1. interstitial B at the Σ3 (112)[1-10] symmetric tilt grain boundary in L12 Al3Sc, solute coverage 0.61 atoms/nm²: RPBE (remark: not checked against measurements) segregation energy relative to the equivalent site in bulk Al3Sc (negative if bound), most stable site -1.00 eV